{"formula": "transition state of the gas-phase oxidative addition Rh(Me-amd)(CO)2 + HF → RhH(Me-amd)F(CO)2", "case": "singlet path; Me-amd: N,N'-dimethylacetamidinate", "xc": "ωB97X-D3(BJ)", "magnitude of ν_imag [1/cm]": 981, "Hirshfeld group charge Q of the atoms originating from the first reactant [e]": 0.34}
{"formula": "cubic diamond (C)", "case": "Li_C defect, charge 0, spin 3/2, about C3v symmetry, nucleus: C with 4 C at 1.49 to 1.55 Å, 4.16 Å from the atom with the most spin, mean of 3 alike", "xc": "DD-PBE0 on HSE06 geometries", "carbon-13 contact hyperfine coupling [MHz]": -4.15, "¹³C anisotropic hyperfine parameter b (A∥ = a + 2b) [MHz]": 0.85, "Voronoi spin population of the atom [electrons]": 0.006}